{"compound": "reaction Ru(dmbd)* + O* → Ru(CH3C(CH2)C(CH2)CH2)* + OH* on Ru(10-15)", "system": "dmbd: 2,3-dimethylbutadiene", "method": "harmonic transition-state theory on RPBE//rev-vdW-DF2", "log10 of the forward rate constant in s⁻¹ (200 °C, per site at unit coverages)": -3.2, "log10 of the forward rate constant in s⁻¹ (300 °C, per site at unit coverages)": -0.5, "log10 of the forward rate constant in s⁻¹ (400 °C, per site at unit coverages)": 1.5, "log10 of the backward rate constant in s⁻¹ (300 °C, per site at unit coverages)": -1.7}
{"compound": "the reaction CNC(CH3)NC* + O* → CNC(CH2)NC* + OH* on Rh(111)", "method": "harmonic transition-state theory on optB88-vdW//rev-vdW-DF2", "remark": "the same calculation in rev-vdW-DF2 missed its lab check on barriers", "log10 of the forward rate constant in s⁻¹ (200 °C, per site at unit coverages)": -3.2, "log10 of the forward rate constant in s⁻¹ (300 °C, per site at unit coverages)": -0.5, "log10 of the forward rate constant in s⁻¹ (400 °C, per site at unit coverages)": 1.4, "log10 of the backward rate constant in s⁻¹ (300 °C, per site at unit coverages)": 8.2}
{"compound": "CHCCHCHCCH* → CHCCHCHCC* + H* on Mo(111)", "method": "harmonic transition-state theory on RPBE//rev-vdW-DF2", "log10 of the forward rate constant in s⁻¹ (200 °C)": 8.3, "log10 of the forward rate constant in s⁻¹ (300 °C)": 9.2, "log10 of the forward rate constant in s⁻¹ (400 °C)": 9.8, "log10 of the backward rate constant in s⁻¹ (300 °C, per site at unit coverages)": 5.5, "log10 of the reaction probability per collision from the gas (300 °C)": 0.0}